First-principles data

| crystal | functional | remark | result | experiment |
|---|---|---|---|---|
| cubic ZrC(100)/cubic CaO(100) Schottky contact | r²SCAN+rVV10 with HSE06 band edges | this method failed a lab check: a barrier's change between two metals on one substrate | n-type Schottky barrier 2.11 eV; p-type Schottky barrier 3.20 eV | - |
| film of cubic LaRu2(111) on cubic NaCl(100), coincidence cell 2 | r²SCAN+rVV10 | - | shortest interatomic distance across the interface 2.67 angstrom; interface dipole 0.731 eV | - |
| ZnS(001) contacted by Yb3Si5 | r²SCAN with HSE06 band edges | this method failed a lab check: a barrier's change between two contacts on one III–V crystal; this method failed a lab check: a barrier's change between two nitrides or other such compounds on Si or Ge | n-type Schottky barrier 0.523 eV; p-type Schottky barrier 2.84 eV | - |
| film of hexagonal WC(10-11) on TiSi2(111) [Fddd] | r²SCAN+rVV10 | - | W_sep 3.78 J/m²; shortest interatomic distance across the interface 1.94 angstrom; contact potential difference Φ(film) − Φ(substrate) -0.377 eV | - |
| film of cubic CoSi2(111) on monoclinic ScAl3N4(010) [wurtzite (11-20)] | r²SCAN+rVV10 | this method failed a lab check: work of separation | W_sep 1.93 J/m² | - |
| CdTe/Cd0.5Mg0.5Te (substrate: CdTe(001)) | HSE06 + spin-orbit coupling | - | conduction-band edge of the second layer above that of the first layer 0.468 eV; valence-band edge of the first layer above that of the second layer 0.315 eV; calculated energy gap of the first layer 1.27 eV; calculated energy gap of the second layer 2.05 eV | - |
| InP(001) contacted by Au | r²SCAN with HSE06 band edges | this method failed a lab check: a barrier's change between two contacts on one III–V crystal; this method failed a lab check: a barrier's change between two nitrides or other such compounds on Si or Ge | n-type Schottky barrier 0.498 eV; p-type Schottky barrier 0.838 eV | Au on InP: Schottky barrier for electrons = 0.5 eV ((110) face, UHV-cleaved, without H2S exposure), Schottky barrier for holes = 0.76 eV (p-type) |
| Pm-3m FeCo(110) on Pnma GdScO3(001) | r²SCAN+rVV10 with HSE06 band edges | this method failed a lab check: a barrier's change between two metals on one substrate; 4f levels left out | n-type Schottky barrier 3.17 eV; p-type Schottky barrier 3.12 eV | - |
| F-43m GaAs(100) on Pnnm OsP2(101) | r²SCAN+rVV10 with HSE06 band edges | - | valence-band edge of the film above that of the substrate -0.0695 eV; conduction-band edge of the film above that of the substrate -0.140 eV | - |
| film of cubic ZrN(100) on A15 W(100) | r²SCAN+rVV10 | - | W_sep 3.18 J/m²; shortest interatomic distance across the interface 2.27 angstrom; contact potential difference Φ(film) − Φ(substrate) -3.03 eV | - |
| tetragonal LaOCl(001)/tetragonal ThOSe(001) heterojunction | r²SCAN+rVV10 with HSE06 band edges | - | valence-band edge of the film above that of the substrate -2.08 eV; conduction-band edge of the film above that of the substrate 2.21 eV | - |
| film of body-centered cubic W(110) on rhombohedral Al2O3(0001), coincidence cell 3 | r²SCAN+rVV10 | - | shortest interatomic distance across the interface 2.48 angstrom; interface dipole 0.882 eV | - |